Crystal & System & Functional & Remark & ΔE$_{f}$ w.r.t. 0.625 CaTiO$_{3}$ + 0.375 CaSnO$_{3}$ (both perovskite) [meV per formula unit] \\
\hline
8-formula-unit CaTiO$_{3}$ perovskite supercell with 3 Sn substituted for Ti & a single unstressed quasi-random cell & HSE06 on r²SCAN+rVV10 geometries & not checked against measurements & 38.3 \\